Compound; Symmetry; System; Method; Remark; Result
YGaI; P-3m1, trigonal; -; r²SCAN+rVV10; -; "ω_p (maximum over directions) 1.44 eV; intermediate plasma frequency ω_p normalized to the smallest ω_p 2.0"
potassium difluorodioxoiodate; P-421m, tetragonal; -; DFT-r2SCAN; -; "D_calc 3.69 g/cm³; energy relative to competing phases 10 meV atom⁻¹; cohesive energy E_c 3.13 eV/atom"
CsNdHgSe3; Cmcm, orthorhombic; -; PBEsol, harmonic; -; average force constant of the Cs atoms from DFT-PBEsol 21 N/m
NaVWO6; R3; no spin; DFT-r2SCAN; -; "D_calc 5.46 g/cm³; cohesive energy E_c 5.78 eV/atom"
LiRhH2; P4/mmm; -; DFT-r2SCAN; -; V/N 8.3 Å3/atom
ZrSn2S6; P-3m1; -; r²SCAN, of the electrons alone, at long wavelengths; -; "optical index n 2.574; birefringence 0.714"
Na3AsO2S2; Cm; -; DFT-HSE06; -; calculated band gap 4.18 eV
thallium indium selenide; P63/mmc, hexagonal; -; DFT-r2SCAN; -; E_form -0.65 eV/atom
HgGa2Se2; P-6m2; -; r²SCAN+rVV10 with independent particles and HSE06's gap, where absorption reaches 1 per μm; by direct transitions alone, 0.28 eV above the indirect gap; absorption onset (α = 1 μm⁻¹) 2.18 eV
Ho2Cu2GaSi; P3m1; -; DFT-r2SCAN; -; electron-phonon resistivity at 300 K 48.1 micro-ohm cm
BeGa2Te4; I-4, tetragonal; -; DFT-HSE06; -; calculated band gap 1.58 eV
Ca2TiSiO6; P21/c, monoclinic; -; DFT-r2SCAN; without LO-TO splitting; ω_max(Γ) 867 1/cm